GdCu(SeO3)2Cl [No. 2] was studied in r2SCAN meta-GGA, where its net magnetization equals 0.0 μB per atom.
CeFe3B2 [No. 65] was studied in r2SCAN meta-GGA, where its width of the photon-energy range with hyperbolic dispersion equals 0.00 eV and its mean imaginary part of the interband dielectric function from 800 to 2500 nm equals 39.